DFT results

H-terminated Si(100)-(2×1) (one H per dimer atom), band of the Si-N stretch of N bonded to two C and Si (mixed with the N-C stretch of CH3 bonded to N; N-C stretch of CH2 bonded to C and N; one mode per cell) at the reacting site after the step Si-H* + Hf(NEtMe)4 → Si-NEtMe* + HfH(NEtMe)3, simulation cell of 1.2 nm²
functional: r²SCAN+rVV10
remark: not checked against measurements; the product may have lower forms
IR band intensity per simulation cell (electric field along the surface normal): 6.0 km/mol

amorphous SiO2 with 4.1 OH/nm², band of the antisymmetric C-H stretch of CH3 bonded to N (the lower in wavenumber of 2 such; 2 modes per cell) at the reacting site before the step (O)2Hf(NEtMe)2* + H2O → (O)2Hf(NEtMe)(OH)* + HNEtMe (earlier: Hf(NEtMe)4 binds at O-H and loses NEtMe as HNEtMe, then the grafted group loses NEtMe as HNEtMe to another O-H), simulation cell of 1.5 nm²
functional: r²SCAN+rVV10
remark: not checked against measurements; one small patch, and a learned potential made the glass
IR band intensity per simulation cell (electric field along the surface normal): 7.3 km/mol

OH-terminated α-Al2O3(0001) with 15.3 bridging OH nm⁻², band of the bend of OH bonded to two Al (the 2nd highest in wavenumber of 4 such; 2 modes per cell) at the reacting site after the step O-H* + Si(nPr)Cl3 → O-Si(nPr)Cl2* + HCl, simulation cell of 1.4 nm²
functional: DFT (PBEsol)
remark: not checked against measurements; the product may have lower forms; less sure, as it couples to atoms that were held; rough, from few k-points
IR intensity per cell summed over both in-plane directions: 500 km/mol

β-Si3N4(0001) with NH2 and NH coverages of 6.0 and 6.0 nm⁻², band of the C-C stretch of CH bonded to two C and Ru (mixed with the skeletal bend at CH bonded to two C and Ru; C-C stretch of CH2 bonded to two C; the lower in wavenumber of 2 such; one mode per cell) at the reacting site after the step Ru(chd)(CO)3 → Ru(chd)(CO)2* + CO (chd = 1,3-cyclohexadiene), simulation cell of 1.5 nm²
functional: rev-vdW-DF2
remark: not checked against measurements; the product may have lower forms
IR band intensity per simulation cell (electric field along the surface normal): 0.7 km/mol

amorphous InGaZnO4 with 6.9 OH/nm², band of the bend of OH bonded to Ga and In (mixed with the bend of OH bonded to two Zn; the 4th highest in wavenumber of 4 such; 2 modes per cell) at the reacting site before the step O-SiH2(NEt2)* + H2O → O-SiH2(OH)* + HNEt2 (earlier: SiH2(NEt2)2 binds at O-H and loses NEt2 as HNEt2), simulation cell of 1.2 nm²
functional: rev-vdW-DF2
remark: not checked against measurements; one small patch, and a learned potential made the glass
IR band intensity per simulation cell (electric field along the surface normal): 18 km/mol

Ru(0001), with a quarter layer of O in hcp hollows (2×2), band of the umbrella of CH3 bonded to Pt (the higher in wavenumber of 2 such; one mode per cell) at the reacting site after the step Pt(MeCp)Me3 → C9H15Pt* + H* (Pt(MeCp)Me3 dissociates at a C-H bond of the ring's methyl), 1.0 nm² cell
functional: DFT (PBEsol)
remark: not checked against measurements; the product may have lower forms
IR band intensity per simulation cell (electric field along the surface normal): 22 km/mol

bare (110)-oriented Mo, band of the C-C stretch of CH3 bonded to C (mixed with the rock of CH3 bonded to C; O-C stretch of CH bonded to two C and O; the lower in wavenumber of 2 such; one mode per cell) at the reacting site after the step AlMe2(OiPr) → AlMe(OiPr)* + Me*, simulation cell of 1.1 nm²
functional: r²SCAN+rVV10
remark: not checked against measurements; the product may have lower forms
IR band intensity per simulation cell (electric field along the surface normal): 5.4 km/mol

bare (111)-oriented Rh, band of the rock of CH3 bonded to C (mixed with the twist of CH2 bonded to C and two Rh; scissor of CH2 bonded to C and two Rh; the highest in wavenumber of 3 such; one mode per cell) at the reacting site before the step Et* + H* → C2H6 (earlier: C2H6 dissociates at a bond to H), simulation cell of 1.0 nm²
functional: r²SCAN+rVV10
remark: not checked against measurements
IR band intensity per simulation cell (electric field along the surface normal): 0.6 km/mol

hydroxylated monoclinic HfO2(-111), with 2.3 terminal OH and 2.3 bridging OH per nm², band of the skeletal bend at C bonded to Mo and O (mixed with the skeletal bend at Mo bonded to five C and O; the 3rd highest in wavenumber of 4 such; one mode per cell) at the reacting site after the step Mo(CO)6 → Mo(CO)5* + CO, 1.3 nm² cell
functional: r²SCAN+rVV10
remark: not checked against measurements; the product may have lower forms
IR band intensity per simulation cell (electric field along the surface normal): 0.1 km/mol